Simulation summary

## triclinic RbIrF7 in #2
r2SCAN results
heat of formation: -1.93 eV atom⁻¹

## hexagonal molybdenum trichloride (MoCl3) in #193
r²SCAN+rVV10 results
heat of formation: -1.25 eV atom⁻¹
measured: MoCl3 (phase not stated): formation enthalpy = -403.3 kJ/mol, or -1.045 eV/atom